Computed values

HSE predicts that the zinc–calcium complex (Zn_Al–Ca_Al) in wurtzite aluminum nitride (charge +1, spin 3/2, about Cs symmetry, nucleus: N with 2 Al at 1.86 Å, 1 Zn at 2.07 Å and 1 Ca at 2.19 Å, 3.74 Å from the atom with the most spin) (remark: a state with opposed spins is lower; the ground state is unsure) has a net p spin on the atom (in its PAW sphere) of 0.456 electrons.

transition-state theory on PBEsol gives a single Co adatom on Rh(111) under 3% of biaxial tension (remark: not checked against measurements) a rate per path of hopping in the easiest direction (25 °C) of 4.1e+07 s⁻¹, a rate per path of hopping in the easiest direction (100 °C) of 4.1e+08 s⁻¹, a rate per path of hopping in the easiest direction (250 °C) of 5.6e+09 s⁻¹ and a rate per path of hopping in the easiest direction (400 °C) of 2.4e+10 s⁻¹.

optB88-vdW on rev-vdW-DF2 geometries gives an ordered monolayer of the thiol C10H5F17S (R-SH → RS* + H*, R = 1H,1H,2H,2H-perfluorodecyl, H* on a surface anion) on uncoated MgO(100) substrate (remark: this kind of calculation missed its lab check; at one density or more, protons moved, so the layer isn't quite the equation's product) a packing density with the lowest energy per molecule (out of 2.84, 3.25 and 3.79) of 3.79 molecules/nm².

r2SCAN with HSE06 band edges predicts that a chromium-on-zinc substitution in ordered ZnSe0.25S0.75 in #215 (ordered alloy, at the chemical-potential limit that minimizes the defect formation energy, μ_Cr = -0.06 eV and μ_Zn = -0.14 eV referenced to the elements) (remark: not checked against measurements) has a formation energy with Fermi level at valence band top (charge +2) of -0.30 eV, a formation energy with Fermi level at valence band top (charge +1) of -0.07 eV, a formation energy with Fermi level at valence band top (charge 0) of 0.97 eV, a formation energy with Fermi level at valence band top (charge -1) of 3.31 eV, a formation energy with Fermi level at valence band top (charge -2) of 7.05 eV and a formation energy with Fermi level in mid gap of 0.97 eV.

DD-PBE0 gives a single F-for-O substitution in an amorphous oxide with cation composition In:Ga:Zn = 1:1:2 (mean across sites, E_F at CBM, reservoirs ½F2 and ½O2) (remark: a learned potential made the glass; not checked against measurements) a formation energy (charge +1) of -0.28 eV.

binary-encounter-Bethe (BEB) theory on G0W0 levels//ωB97X-D3(BJ) gives gaseous Ni(MeCp)F (name: fluoro(methylcyclopentadienyl)nickel) (remark: not checked against measurements) a total electron-impact ionization cross section at 10 eV of 0.176 Å², a total electron-impact ionization cross section at 12 eV of 0.712 Å², a total electron-impact ionization cross section at 15 eV of 2.13 Å², a total electron-impact ionization cross section at 20 eV of 5.60 Å², a total electron-impact ionization cross section at 30 eV of 11.1 Å² and a total electron-impact ionization cross section at 50 eV of 16.3 Å².

r2SCAN ΔSCF on r2SCAN+rVV10 geometries gives a C atom (bonded to 2 C and N) of intact adsorbed aniline on fluorinated monoclinic HfO2(001), with 7.6 bridging F per nm² (coverage 0.95 per nm²) (remark: its lab check passed, but had no case like this; one of several forms of this termination; the surface is metastable, as it has a lower form) a core-level C 1s binding energy (from the vacuum level of the adsorbate-free surface, calibrated to one measured line) of 291.38 eV.

ωB97X-D3(BJ) predicts that the transition state of the gas-phase ligand exchange SiH3N(CH3)2 + Si(CH3)3(N(CH3)2) → SiH2(N(CH3)2)2 + SiH(CH3)3 (S = 0 pathway) has a Si-H distance (forming bond) of 1.64 Å and a Si-H Mayer bond order (forming bond) of 0.60.

PW6B95-D3(BJ)//ωB97X-D3(BJ) gives gas-phase ligand exchange between HfH2Cl2 and SiH4 to form HfH3Cl and SiH3Cl (remark: not checked against measurements) a reaction enthalpy at 298 K of 134.2 kJ/mol.

r2SCAN on r2SCAN+rVV10 geometries gives 2H-MoSe2 (P63/mmc) with Br on 2.08% of the Se sites (6.7×10²⁰ cm⁻³) (bulk layered crystal, periodic array of neutral dopants, at the undoped r2SCAN+rVV10 lattice, no spin-orbit coupling) (remark: the same calculation in HSE06 missed its lab check) a calculated change in the band gap (undoped host with as many electrons in jellium) of -0.002 eV.

r²SCAN gives a Ga atom (bonded to 5 O at 1.90 to 2.00 Å) in amorphous oxide with a metal composition of In:Ga:Zn = 2:3:1 (pristine, quenched model 4) (remark: such values missed their lab check; a learned potential made the glass) a quadrupole coupling C_Q of ⁷¹Ga of -15.7 MHz and a field-gradient asymmetry η of 0.86.

r²SCAN gives H interstitial in an amorphous In-Al mixed oxide (In:Al = 2:1 by moles of metal) (-1 charge state, OH with O bonded to In×2 (2.16/2.18 Å), d(H···O) = 2.24 Å to the next O) (remark: a learned potential made the glass; this method's wavenumbers just missed their lab check) a harmonic O-H stretch wavenumber of 3592 cm-1, a O-H bond length of 0.972 Å and a Bader charge of H of 0.56 e.